DFT results

Within r2SCAN+rVV10, the etch step *PtO + *O → PtO2(g) (the Pt is an adatom, and takes O from the terrace) on Pt(111) with 8.4×10¹⁴ cm⁻² O adsorbed on the terrace (1.07 nm² cell) (remark: not checked against measurements; the saddle may be that of another motion) is found to have an activation energy of 0.51 eV, a transition-state energy relative to the adsorbed products of 1.48 eV and an overall barrier including desorption (largest rise from any state to a later one) of 1.99 eV.